Ga2TeSe [R3m], 2D slab, thickness 1 layer; PBE0@PBE (remark: doubtful); ionization potential (IP) 5.8 eV